Simulation summary

formula & system & method & remark & result \\
\hline
amorphous MoO3 with 4.1 OH per nm² (a model of molybdenum's native oxide), carrying the product of Ru(PhEt)(Et-chd) → Ru(PhEt)* + Et-chd & reaction Ru(PhEt)* + H2 → Ru(H2)* + PhEt, cell footprint 1.46 nm², gas pressure set to 10 Pa & transition-state theory on rev-vdW-DF2//r2SCAN+rVV10 & not checked against measurements; a lower path may exist; from a constrained structure, not a true saddle; its electronic state is in doubt; one patch of a glass that a learned potential made; the precursor's own reaction is doubtful; with estimated vibrations & decadic logarithm of the reaction probability per incident molecule at 250 °C -8.9 \\
clean tungsten (110) surface & reaction MoCl5 → MoCl4* + Cl* at a full inhibitor layer of (3-aminopropyl)triethoxysilane (bound by APTES → SiC7H18NO2* + C2H5O*; 1.3 per nm²), cell footprint 1.48 nm², gas pressure set to 10 Pa & transition-state theory on rev-vdW-DF2//r2SCAN+rVV10 & not checked against measurements; from a constrained structure, not a true saddle; the reference layer relaxed to a lower form; with estimated vibrations & decadic logarithm of the reaction probability per incident molecule at 400 °C 0.0 \\
a-SiO$_2$ with a surface OH coverage of 4.1 per nm² & reaction O-H* + Mn(iPr-amd)2 → O-Mn(iPr-amd)* + HiPr-amd (Mn(iPr-amd)2 = bis(N,N'-diisopropylacetamidinato)manganese), cell footprint 1.45 nm², gas pressure set to 10 Pa & transition-state theory on rev-vdW-DF2//r2SCAN+rVV10 & this method missed its lab check on sticking probabilities; an upper limit; no saddle was found; one patch of a glass that a learned potential made; the slab has a lower form & decadic logarithm of the reaction probability per incident molecule at 250 °C 0.0 \\
bare TiN(100) & reaction [C2H5S]* + MoCl5 → Cl* + [C2H5S]MoCl4* at a full inhibitor layer of diethyl disulfide (bound by Et2S2 → 2 C2H5S*; 2.8 per nm²), less one molecule per cell,, 1.78 nm² cell, gas at 10 Pa & transition-state theory on r2SCAN+rVV10 & not checked against measurements; from a constrained structure, not a true saddle; with estimated vibrations & decadic logarithm of the reaction probability per incident molecule at 400 °C 0.0 \\
amorphous Si$_2$N$_2$O surface model with NH$_2$, OH and NH groups at respective areal densities of 1.7, 3.4 and 3.4 nm⁻² & reaction N-H* + MoCl5 → N-MoCl4* + HCl, cell footprint 1.18 nm², gas pressure set to 10 Pa & transition-state theory on r2SCAN+rVV10 & this method missed its lab check on sticking probabilities; its edge-sharing tetrahedra may be unusually reactive; one patch of a glass that a learned potential made; the slab has a lower form; with estimated vibrations & decadic logarithm of the reaction probability per incident molecule at 250 °C -0.7 \\
bare Ru(0001) & reaction C4H11O3Si* + H2O → Si(nBu)(OH)3 + OH* at a full inhibitor layer of butyltrihydroxysilane (bound by Si(nBu)(OH)3 → SiC4H11O3* + ½ H2; 5.1 per nm²), 1.57 nm² cell, gas at 10 Pa & transition-state theory on rev-vdW-DF2//r2SCAN+rVV10 & r2SCAN+rVV10 missed its lab check on layers' densities and losses; a lower path may exist; an upper limit & decadic logarithm of the reaction probability per incident molecule at 250 °C -9.7 \\
clean platinum (111) surface & reaction C4H7O* + H2 → butanal + H* at a full inhibitor layer of butanal (bound by butanal → C4H7O* + ½ H2; 5.4 per nm²), cell footprint 1.67 nm², gas pressure set to 10 Pa & transition-state theory on optB88-vdW//r2SCAN+rVV10 & r2SCAN+rVV10 missed its lab check on layers' densities and losses; a barrierless path may exist; a higher saddle may lie on the way; an unconfirmed saddle & decadic logarithm of the reaction probability per incident molecule at 250 °C -9.4 \\
amorphous TiO2 with 4.1 OH per nm² & reaction O-H* + HfCl4 → O-HfCl3* + HCl at a full inhibitor layer of trimethoxy(propyl)silane (bound by Si(nPr)(OMe)3 + H* → SiC5H13O2* + CH4O; 2.0 per nm²), 1.46 nm² cell, gas at 10 Pa & transition-state theory on ωB97M-V//r2SCAN+rVV10 & not checked against measurements; from a constrained structure, not a true saddle; one patch of a glass that a learned potential made; the rate leaves out the wait in a deeper state, so may be far too fast; the top may be a constrained point on the way into the layer; with estimated vibrations & decadic logarithm of the reaction probability per incident molecule at 250 °C 0.0 \\